First-principles data

(1 0 0) tetragonal PdBaSi<sub>3</sub> surface [I4mm], 8.7 Å thick film by PBEsol → surface energy 0.92 J m-2
ZrSnSiGeO8 [I-4m2] by HSE06 → volume per atom 11.2 Å³ per atom
MgHg2S3 [Cmc21], P substituting for S (next to 3 Hg and 1 Mg), 1 in 18 by r2SCAN → length of lattice vector a 12.33 Å, b lattice parameter 7.124 Å, c-axis lattice parameter 6.788 Å, average bond length at the dopant site (4 nearest neighbors) 2.464 Å, change in average atomic volume 0.052 %
Ba2ZnAl7 [P-4m2], K substituting for Ba, 1 in 8 by r2SCAN → electronic density of states near the Fermi level (within about 0.4 eV) 0.298 states/eV per atom
(1 0 0) orthorhombic InZr<sub>5</sub> surface [Cmmm], 8.8 Å thick film by r2SCAN → electronic density of states near the Fermi level (within about 0.2 eV) 1.297 states/eV per atom
PtPdNi2 [R-3m] by GAM → electronic density of states near the Fermi level (within about 0.2 eV) 1.575 states/eV per atom, average v<sub>F</sub> 2.738 10⁵ m/s, spin polarization near the Fermi level -79.82 %, largest single-site spin moment (m<sub>max</sub>) 0.845 μB
tetragonal CeTeCl [P4/nmm] by HISS → net magnetization 0.33 μB per atom
monoclinic In<sub>6</sub>Ag<sub>4</sub>Au<sub>5</sub> [Cm] by r2SCAN → electronic density of states near the Fermi level (within about 0.4 eV) 0.346 states/eV per atom